{"compound": "Hf₂Se₃Te", "space_group": "P3m1", "system": "neutral vacancy on the Se sublattice (site 3 of 3), 24-atom supercell, referenced to the pure elements", "method": "PBE+D3(BJ)", "formation enthalpy [eV]": 4.03}
{"compound": "(100) CoN₃Th₂ surface", "space_group": "Immm", "system": "7.0 Å thick film", "method": "PBEsol", "computed VBM–CBM gap [eV]": 0.00}